Q: What does r2SCAN give for Sr2Hg4AlInSi2 [C2]?
A: The volume per atom is 24.0 Å^3/atom.

Task: estimate the r2SCAN result for SrLaZnIn [No. 216].
Answer: volume per atom 30.3 Å^3/atom